Computed values

ωB97X-D3(BJ) run on gas-phase silylation TS for CuCl + SiHCl3 → Cu(SiCl3) + HCl, singlet pathway finished: incipient H–Cl bond distance = 1.30 angstrom, Mayer bond order of the forming H-Cl bond = 0.90
ωB97X-D3(BJ) run on product complex of the gas-phase protolysis Co(tmeda)Cl2 + HI → Co(tmeda)ClI + HCl, quartet; tmeda: tetramethylethylenediamine finished: r_H–Cl (bond formed during the reaction) = 1.31 angstrom, Mayer bond order (MBO) of the H–Cl bond created during the reaction = 0.87
ωB97X-D3(BJ) run on the transition state of the gas-phase protolysis MoCl4 + HCOOH → Mo(HCOO)Cl3 + HCl, triplet path finished: incipient H–Cl bond distance = 1.29 angstrom, Mayer bond order of the forming H-Cl bond = 0.92
ωB97X-D3(BJ) run on pre-reaction complex of the gas-phase protolysis AlCl3 + H2O2 → Al(OOH)Cl2 + HCl, 2S+1 = 1 finished: r_H–Cl (bond formed during the reaction) = 2.26 angstrom, Mayer bond order (MBO) of the H–Cl bond created during the reaction = 0.09